crystal, symmetry, system, functional, remark, γ_surf [J/m²]
HfTiMnRh, "P4mm, No. 99", "(110) surface plane, 4.4 Å film", DFT (PBEsol), -, 2.26
MgHgZnTe₃, "Cm, No. 8", "(010) surface plane, 4.5 Å film", DFT (PBEsol), -, 0.24
Ti₂RhSi₂, "C2/m, No. 12", "(100) surface plane, 8.6 Å film", r2SCAN meta-GGA, -, 2.19
HoH3O3, P63/m, "(0001) surface, 3.5 Å film", DFT (PBEsol), -, 0.29
La2Ni3Si2, C2/m, "(110) surface, 10.4 Å film", HSE06 hybrid DFT, doubtful: it includes the strain energy of another functional's geometry, 1.32
Rh2PdZn3, P4/mmm, "(101) surface, 11.3 Å film", HSE06 hybrid DFT, doubtful: it includes the strain energy of another functional's geometry, 1.88
LaIrIn₂, "Cmcm, No. 63", "(001) surface plane, 8.1 Å film", r2SCAN meta-GGA, -, 1.14
CaIn₃Bi₂, "C2/c, No. 15", "(110) surface plane, 11.2 Å film", WC, doubtful: it includes the strain energy of another functional's geometry, 0.47
Ti4CrGe3, I4/mcm, "(101) surface, 11.0 Å film", PET-OMat-S (machine-learned potential), -, 1.76
Ti₆Sn₂O, "Fm-3m, No. 225", "(111) surface plane, 9.5 Å film", DFT (PBEsol), -, 1.77
Rh2In9, P21/c, "(001) surface, 4.8 Å film", r2SCAN meta-GGA, -, 0.84
ScZr₂Bi, "Cmcm, No. 63", "(110) surface plane, 8.3 Å film", PET-OMat-S (machine-learned potential), -, 1.43
LaCu₂P₂, "P4/nmm, No. 129", "(100) surface plane, 8.4 Å film", DFT (PBEsol), -, 0.95
KTe (dipotassium ditelluride), "P6₃/mmc, No. 194", "(11-20) surface plane, 11.1 Å film", HSE06 hybrid DFT, -, 0.22
Fe₆CoPt₂Ni, "P4mm, No. 99", "(110) surface plane, 5.8 Å film", DFT (PBEsol), -, 2.57
MoPd₁₂, "Im-3, No. 204", "(001) surface plane, 7.3 Å film", r2SCAN+SOC, doubtful: it includes the strain energy of another functional's geometry, 1.81
K2NiF4-type potassium tetrafluorocobaltate(II), -, "(001) surface plane, 19.6 Å film", DFT (PBEsol), -, 0.19
Zr₂N, "I4₁/amd, No. 141", "(001) surface plane, 9.5 Å film", DFT (PBEsol), -, 1.91
CaHf₂Ir₂, "I4/mmm, No. 139", "(100) surface plane, 8.8 Å film", vdW-DF-cx, doubtful: it includes the strain energy of another functional's geometry, 1.95
MgSc3Au2, P4/mmm, "(101) surface, 13.0 Å film", r2SCAN+SOC, -, 1.39
HT-TiPtGe, "Pnma, No. 62", "(001) surface plane, 3.7 Å film", r2SCAN meta-GGA, -, 1.80
TaIr, "Pmma, No. 51", "(001) surface plane, 14.4 Å film", PET-OMAD-S (machine-learned potential), -, 2.65
Co3Ga2Ge2, Immm, "(100) surface, 5.8 Å film", optB88-vdW, doubtful: it includes the strain energy of another functional's geometry, 1.07
Zr₄CoPd, "P4/mcc, No. 124", "(101) surface plane, 6.2 Å film", HSE12, doubtful: it includes the strain energy of another functional's geometry, 1.79